We ran DFT-LDA on rock salt mercury(II) telluride (Fm-3m, #225) and found that its DOS near EF (about ±0.2 eV) is 0.548 states/eV per atom and its mean magnitude of the group velocity on the Fermi surface is 9.061 10⁵ m/s.